Simulation summary

Compound; Space group; System; Functional; Traction at a rigid opening displacement of 2.2 Å [GPa]
Cu; Fm-3m; (100) cleavage through a layer of substitutional Y on Cu sites, 3.92 Y atoms/nm² (1 per 4 primitive surface cells), charge-neutral supercell, cleaved between atomic layers 1.79 Å apart; r2SCAN; 4.47